Task: estimate the LDA result for AlCu (#221) (remark: doubtful: the cell is unstable against strain in DFT).
Answer: elastic tensor component C11 117.5 GPa, elastic tensor component C12 145.2 GPa and elastic tensor component C44 59.00 GPa

Task: estimate the CHGNet 0.3.0 (machine-learned potential) result for 2H-SiC (P63mc) (-1.5% biaxial strain in the (10-10) plane).
Answer: strain energy 4.044 meV per atom and average in-plane normal stress (+ tensile, − compressive) -4.623 GPa